Computed values

formula & symmetry & system & functional & lowest optical phonon at the zone centre (negative if imaginary) [cm⁻¹] \\
\hline
rocksalt PbSe & - & ε$_{biax}$ = -1% in the (001) plane & DFT (PBEsol) & 51.38 \\
InAlN2 & Pmn21 & at 4.5 GPa & MACE-MPA-0 (machine-learned potential) & 98.25 \\
GaSe & - & isolated sheet & r2SCAN+D3(BJ) & 57.18 \\
Ir2PtCoSi4 & Pm & - & MACE-MPA-0 (machine-learned potential) & 72.48 \\